Simulation summary

| crystal | symmetry | method | E_surf [J/m2] |
|---|---|---|---|
| (11-28)-oriented Ca4Cu2Te3 surface | #164 | PBEsol | 0.6 |